{"compound": "Ge(110), with one H on each top Ge atom", "system": "recoil ejection of H from the surface, kick along the outward normal to the H atom, which has 1 H-Ge bond to the surface and is outermost, 1.36 nm² cell at 0 K, one trajectory after a recoil of 3.397 eV", "method": "r2SCAN molecular dynamics", "surface-normal KE of H (t = 2.21 fs) [eV]": 2.51, "surface-normal KE of H (t = 4.99 fs) [eV]": 1.27, "surface-normal KE of H (t = 8.91 fs) [eV]": 0.58, "surface-normal KE of H (t = 14.12 fs) [eV]": 0.31}
{"compound": "amorphous SiO2 surface with 4.1 OH groups per square nanometer", "system": "reaction O-H* + O-InCl2* → (O)2InCl* + HCl (later ligand exchange; following O-H* + InCl3 → O-InCl2* + HCl; the grafted In is bonded to one O and one OH of the surface), 1.45 nm² cell", "method": "r2SCAN+rVV10", "remark": "not checked against measurements; may be largely strain; one patch of a glass that a learned potential made", "reaction energy to the separated products [eV]": 1.61, "ΔEr to the adsorbed state, before desorption [eV]": 1.33, "desorption energy of the gas-phase product [eV]": 0.28}
{"compound": "2H-MoSe2", "space_group": "P63/mmc", "system": "Gd on the Mo site", "method": "r2SCAN+rVV10 with HSE06 band edges", "remark": "the carriers may be the host's own; this method missed its lab check on levels", "zero-phonon transition energy for electron capture by the q = 0 defect [eV]": 1.05, "Franck-Condon shift dFC for capture of an electron by a center of charge 0 [eV]": 0.02, "emission FWHM at 300 K for electron capture in charge state 0 [eV]": 0.08}
{"compound": "(111)-oriented CdF2 surface", "system": "reaction Cd(OCH3)* + F* → Cd vacancy + CdF(OCH3)(g) at a top Cd atom (originally bonded to 7 F), 1.50 nm² cell", "method": "ωB97M-V//r2SCAN+rVV10", "remark": "not checked against measurements; a state may be metastable", "E_des(etch product) [eV]": 4.85}
{"compound": "TiTaN2", "space_group": "I41/amd", "system": "H migration by the interstitial mechanism", "method": "RPBE on rescaled r2SCAN geometries", "remark": "not checked against measurements; the real crystal is probably full of vacancies, unlike this ideal one; by separate channels that join only at a higher energy", "classical (001) in-plane migration barrier (no ZPE) [eV]": 0.71, "energy barrier to diffusion parallel to the (001) plane with zero-point vibrational energy from r2SCAN [eV]": 0.59}
{"compound": "amorphous 4:1:1 indium-gallium-zinc oxide", "system": "O atom (of those within 4 Å) whose 1s level changes most at an O vacancy (charge +2)", "method": "HSE06 ΔSCF on r2SCAN geometries", "remark": "not checked against measurements; a learned potential made the glass; some sites include a lasting rearrangement of the glass", "site-to-site variation (1σ) in the O 1s core-level shift across 31 sites [eV]": 0.43}
{"compound": "AlN", "space_group": "P63mc", "system": "P on N's site at the threading edge (a-type) dislocation, Burgers vector 1/3⟨11-20⟩, line along [0001], glide plane (1-100), core structure: 4 ring, one defect per 10.0 Å of line", "method": "DFT (r2SCAN)", "remark": "not checked against measurements", "(+2/0) transition level above the bulk valence band maximum for the defect at the dislocation core [eV]": 1.13, "(+1/0) transition level above the bulk valence band maximum for the defect in bulk material [eV]": 0.46}
{"compound": "W(110) with a 0.5 ML p(2×1) O overlayer in threefold hollow sites", "system": "reaction SiH3(NiPr2) → SiH3* + NiPr2* (dissociative adsorption), 1.13 nm² cell", "method": "rev-vdW-DF2//r2SCAN+rVV10", "remark": "not checked against measurements", "E_ads before reaction (negative = bound) [eV]": -0.98, "energy of reaction, from isolated reactants to product [eV]": -0.10, "reaction energy relative to the separated reactants, product at the best site found [eV]": -1.28}
{"compound": "the gas-phase dissociative ionization e⁻ + Co(CO)(NO)(thf) → Co(CO)(NO)⁺ + THF + 2 e⁻", "system": "thf: tetrahydrofuran", "method": "B2GP-PLYP-D3(BJ)//ωB97X-D3(BJ)", "remark": "not checked against measurements", "minimum energy thermochemically required for the reaction at 0 K [eV]": 7.76}
{"compound": "hydroxylated monoclinic-HfO2(-111) carrying 2.3 terminal and 2.3 bridging OH/nm², after 4.6/nm² substitutions of Cl for OH", "system": "one impact of a neutral 25 eV Ar atom, incident along the normal, aimed at a point 0.1 Å from the highest Hf atom, on a line that passes 1.97 Å from Cl 1.2 Å above the top and 0.10 Å from Hf 0.3 Å below the top, slab at 0 K, at the moment of the greatest force on the projectile", "method": "r2SCAN molecular dynamics", "remark": "one trajectory, not a mean", "force acting on the projectile [eV/Å]": 62.1, "projectile–Hf nearest-neighbor distance [angstrom]": 1.61, "projectile depth coordinate measured from the host's highest atom (positive into the solid) [angstrom]": -1.24}
{"compound": "reaction Ru(acac)2(CO)2* → Ru(acac)(CO)2* + acac* on Al-terminated RuAl(100) precovered with 1.9 CH3CH(CH2)CH3 per nm²", "system": "1.61 nm² cell, acac: acetylacetonate", "method": "r2SCAN+rVV10//rev-vdW-DF2", "remark": "the same calculation in rev-vdW-DF2 missed its lab check on clean surfaces' barriers; the clean surface was searched harder than the layer", "coverage-induced shift of the transition-state energy from its clean-surface value, both relative to the gas phase [eV]": -0.77}
{"compound": "initially bare Al(100), then modified (added F: 3.1 per nm²)", "system": "recoil ejection of AlF from the surface, kick along the outward normal to the group AlF as a whole, which has 3 Al-F bonds to the surface and whose Al lies 1.62 Å below the highest atom, 1.27 nm² cell at 0 K", "method": "r2SCAN+rVV10 on r2SCAN geometries", "remark": "the same calculation in r2SCAN missed its lab check on differences between elements' cohesive energies", "frozen-fragment dissociation energy for loss of neutral AlF [eV]": 6.13}
{"compound": "a-InZnO (In:Zn = 1:2)", "system": "O atom (bonded to 1 In and 3 Zn; 3.36 Å from the defect) at an O vacancy with one H 2.9 Å away (charge -1; as H on metal; the missing O was bonded to 4 Zn; the metals nearest to the vacant site are Zn at 1.5 Å, Zn at 1.6 Å, Zn at 1.8 Å, Zn at 2.3 Å and Zn at 3.2 Å)", "method": "DFT (r2SCAN)", "remark": "not checked against measurements; a learned potential made the glass; it may ionize in a larger cell; metals trap two of the electrons, and in HSE06 such forms are almost never as stable as charge +1; without the cell's charged background, about 0.2 eV higher per unit of positive charge; with the core hole its sign may differ", "O 1s binding energy shift in the initial-state approximation, relative to the O mean in the pristine film [eV]": -0.31, "initial-state O 1s core-level binding energy shift relative to the same atom in the defect-free structure [eV]": 0.07}
{"compound": "gas-phase dissociation Y(NH2)(NMe2)2⁻ → Y(NMe2)2 + NH2⁻", "method": "ωB97M-V//ωB97X-D3(BJ)", "remark": "not checked against measurements", "energy change on dissociation at 0 K [eV]": 3.79}
{"compound": "rutile SnO2", "system": "Cd on the Sn site, charge +1, spin 3/2, about C1 symmetry, nucleus: Sn with 6 O at 2.05 to 2.07 Å, 3.77 Å from the atom with the most spin, mean of 2 alike", "method": "r2SCAN on HSE06 geometries", "spin-up minus spin-down electron count in the atom's Voronoi cell [electrons]": -0.002}
{"compound": "ring adsorbate cyclo[CCHCH2CH2CHCHCHCH] on θ-CuAl2(101) (Al/Cu-terminated)", "method": "RPBE//rev-vdW-DF2", "remark": "the same calculation in rev-vdW-DF2 missed its lab check", "ΔE_form (ref. CH4(g) and H2(g)) [eV]": 10.88}
{"compound": "gaseous AlH2", "system": "name: aluminium dihydride", "method": "binary-encounter-Bethe (BEB) theory on G0W0 levels//ωB97X-D3(BJ)", "remark": "this method missed its lab check", "maximum total electron ionization cross section σ_max [Å²]": 4.88}
{"compound": "bare α-Al2O3(0001)", "system": "S atom (bonded to C, and to Al of the surface) of intact adsorbed COS, coverage 0.73 per nm²", "method": "r2SCAN ΔSCF on r2SCAN+rVV10 geometries", "remark": "its lab check passed, but had no case like this", "S 2p3/2 binding energy (referenced to the vacuum level of the adsorbate-free surface, calibrated to one measured line) [eV]": 168.12}
{"compound": "amorphous 3:1:2 indium-gallium-zinc oxide", "system": "H atom (of a hydroxyl; nearest O at 0.972 and 1.93 Å; its O has Zn at 2.09 Å (which has 5 O), In at 2.21 Å (6 O), In at 2.39 Å (6 O)) at interstitial H (charge -1; as a hydroxyl; nearest metals In at 2.5 Å, In at 2.6 Å, Zn at 2.6 Å, Zn at 2.7 Å and Zn at 2.7 Å)", "method": "HSE06 on r2SCAN geometries", "remark": "such values missed their lab check, which had only other elements; a learned potential made the glass; metals trap two of the electrons, and in HSE06 such forms are almost never as stable as charge +1; includes a lasting rearrangement of the glass", "nuclear quadrupole coupling constant C_Q of ²H [MHz]": 0.277, "EFG tensor asymmetry": 0.06}
{"compound": "amorphous 1:3:2 indium-gallium-zinc oxide", "system": "O atom (bonded to 1 In, 2 Ga and 1 Zn; to 1 In, 1 Ga and 1 Zn without the defect; 3.24 Å from the defect) at interstitial H (charge -1; as a hydroxyl; nearest metals Ga at 2.5 Å, Zn at 2.5 Å, Zn at 2.6 Å, Ga at 2.7 Å and In at 2.9 Å)", "method": "DFT (r2SCAN)", "remark": "not checked against measurements; a learned potential made the glass; metals trap two of the electrons, and in HSE06 such forms are almost never as stable as charge +1; includes a lasting rearrangement of the glass; without the cell's charged background, about 0.2 eV higher per unit of positive charge; with the core hole its sign may differ", "O 1s binding energy shift in the initial-state approximation, relative to the O mean in the pristine film [eV]": 0.05, "initial-state O 1s core-level binding energy shift relative to the same atom in the defect-free structure [eV]": -0.05}
{"compound": "HfZrO4", "space_group": "Pc", "system": "H at an interstitial site next to La on the Zr site, polar orthorhombic phase, Hf and Zr in alternate (001) planes, charge -1, spin 1/2, about C1 symmetry, nucleus: Hf with 7 O at 2.04 to 2.25 Å, 3.46 Å from the atom with the most spin", "method": "hybrid DFT (HSE06)", "remark": "hardly checked against measurements for such a metal; this charge is never the stable one; the isotropic part lacks core polarization", "principal component of A(¹⁷⁷Hf) with the smallest absolute value [MHz]": 10.6, "intermediate-magnitude principal value of the ¹⁷⁷Hf hyperfine tensor [MHz]": 11.6, "largest-magnitude principal value of the ¹⁷⁷Hf hyperfine tensor [MHz]": 11.9}
{"compound": "hydroxylated anatase TiO2(001) at a terminal OH coverage of 4.7 nm⁻²", "system": "N atom (bonded to 2 C, and to Ti of the surface) of intact adsorbed pyridine, coverage 0.78 per nm²", "method": "r2SCAN ΔSCF on r2SCAN+rVV10 geometries", "remark": "the real surface's full reconstruction is left out", "N 1s binding energy (referenced to the vacuum level of the adsorbate-free surface, calibrated to one measured line) [eV]": 405.00}
{"compound": "isolated manganese adatom on the (111) surface of rhodium subjected to 3% tensile biaxial strain", "method": "r2SCAN+rVV10", "remark": "this method missed its lab check on metal adatoms; the slab's magnetism may be an artefact", "energy change on adsorbing an isolated atom on the surface (negative if bound) [eV]": -3.775}
{"compound": "amorphous 1:4:1 indium-gallium-zinc oxide", "system": "Ga atom (bonded to 5 O; to 6 O without the defect; 2.34 Å from the defect) at an O vacancy holding one H (charge +1; as H on metal; the missing O was bonded to 1 In, 2 Ga and 1 Zn; nearest metals Ga at 1.8 Å, Zn at 2.1 Å, Ga at 2.3 Å, In at 2.4 Å and Ga at 3.5 Å)", "method": "DFT (r2SCAN)", "remark": "such values missed their lab check; a learned potential made the glass", "⁷¹Ga QCC (C_Q) [MHz]": 18.1, "EFG tensor asymmetry": 0.35}
{"compound": "bare Ir(111)", "system": "surface Ir atom (bonded to 9 Ir, and to N of the adsorbate; 0.2 Å above the adsorbate-free surface's top heavy atom; one of 2 alike) beside intact adsorbed Zr(NEtMe)4, coverage 0.63 per nm²", "method": "r2SCAN ΔSCF on r2SCAN+rVV10 geometries", "remark": "its lab check passed, but had no case like this", "Ir 4f7/2 BE (vs. EF, one-point calibration to experiment) [eV]": 60.69, "iridium 4f7/2 core-electron binding energy shift (ΔCEBE) from the same level in the substrate [eV]": -0.11, "Ir 4f7/2 XPS shift due to initial-state effects, measured from the substrate's own peak [eV]": -0.24, "Ir 4f7/2 core-level shift from the substrate line (final-state part only) [eV]": 0.13}
{"compound": "amorphous Y2Si2O7", "system": "one N2 molecule, at one cell's bottleneck, in a ring of 2 Y, 3 Si and 5 O atoms, centred 1.74 Å from the nearest atom of the undisturbed glass, closest contact N to O 2.35 Å, at the transition state", "method": "r2SCAN+rVV10", "remark": "a learned potential made the glass; bonds of the glass change; a lower path may be missing", "molecular Bader charge [e]": -0.12, "length of the intramolecular bond (r_intra) [angstrom]": 1.117, "largest single-atom displacement of the glass network [angstrom]": 1.25, "glass strain energy [eV]": 2.17}
{"compound": "an N dangling bond (backed by three Ga) with added F near the interface of SiO2 on the polar faces of Al0.25Ga0.75N", "system": "1.1 Å into the Al0.25Ga0.75N from interface 2, the N face, (000-1), of Al0.25Ga0.75N against SiO2", "method": "hybrid DFT (HSE06)", "remark": "one site in one model; the site was built around H, so may be tight; a lower structure may be missing; the passivant doesn't stay bonded at the defect; the defect moves or rebonds away from this site; not checked against measurements", "F binding energy, interstitial reference 4.8 Å into the Al0.25Ga0.75N (positive = bound), EF at the Al0.25Ga0.75N midgap [eV]": 1.09, "F trapping energy relative to the F interstitial 4.8 Å into Al0.25Ga0.75N (positive = bound), EF = EC of Al0.25Ga0.75N [eV]": 0.65}
{"compound": "clean surface of InGaZnO4 in the amorphous phase", "system": "surface Zn atom (bonded to 3 O, and to C of the adsorbate; 1.1 Å below the adsorbate-free surface's top heavy atom; one of 2 alike) beside adsorbed InCp (with a ligand detached from its metal), coverage 0.86 per nm²", "method": "HSE06 ΔSCF on r2SCAN+rVV10 geometries", "remark": "its lab check passed, but had no case like this; one small patch, and a learned potential made the glass; partly dissociated, with a bond stretched by over 18%", "zinc 2p3/2 core-electron binding energy shift (ΔCEBE) from the same level in the substrate [eV]": 0.07}
{"compound": "the reaction AlH3(N(CH3)3)* → AlH3* + N(CH3)3* on Al-terminated Al3Ti(110) precovered with 3.6 CH3CH(CH3)O per nm²", "system": "1.4 nm² cell", "method": "r2SCAN+rVV10//rev-vdW-DF2", "remark": "the same calculation in rev-vdW-DF2 missed its lab check on clean surfaces' barriers; the layer rearranges into a higher form than its reference, and a lower one may exist; the barrier may be far too high, as the top wasn't joined to the reactant; no saddle, as the path falls straight to the products", "maximum energy along the proposed reaction path, relative to the adsorbed reactant [eV]": 0.70, "E_max(proposed path) − E(gas-phase reactant) [eV]": -0.31}
{"compound": "bare Cu2O(111) slab", "system": "recoil ejection of O from the surface, kick along the outward normal to the O atom, which has 3 O-Cu bonds to the surface and lies 0.01 Å below the highest atom, 1.24 nm² cell at 0 K, one trajectory after a recoil of 7.197 eV", "method": "r2SCAN molecular dynamics", "magnetisation integrated within the O's atomic spheres at t = 5.94 fs [μ_B]": 0.00, "magnetisation integrated within the O's atomic spheres at t = 12.99 fs [μ_B]": 0.00, "magnetisation integrated within the O's atomic spheres at t = 23.17 fs [μ_B]": 1.17, "magnetisation integrated within the O's atomic spheres at t = 34.65 fs [μ_B]": 1.30, "magnetisation integrated within the O's atomic spheres at t = 51.74 fs [μ_B]": 1.41, "magnetisation integrated within the O's atomic spheres at t = 72.74 fs [μ_B]": 1.47}
{"compound": "amorphous InGaZnO4 with an amorphous SiO2 overlayer (model #2)", "system": "O atom (bonded to 1 Ga at 1.85 Å, 1 Zn at 2.01 Å and 1 In at 2.13 Å; 3.1 Å from the defect's centre; 4.5 Å into the amorphous InGaZnO4 from the interface) at an O vacancy with added F (charge +1; 1.9 Å into the amorphous InGaZnO4 from the interface) in a stack", "method": "r2SCAN ΔSCF on HSE06 geometries", "remark": "atoms' shifts narrowly missed their lab check; one small model of the interface", "O 1s CLS vs. mean BE inside defect-free a-InGaZnO4 [eV]": 0.14}
{"compound": "Si dangling bond (backed by three O) with P in place of the Si near the interface of SiO2 on Si0.75Ge0.25(001) strained to Si", "system": "3.6 Å into the amorphous SiO2 from interface 2", "method": "DFT (r2SCAN)", "remark": "one site in one model; shallow levels aren't counted", "charge state with the lowest formation energy at every Fermi level in the Si0.75Ge0.25 gap [e]": 0.00}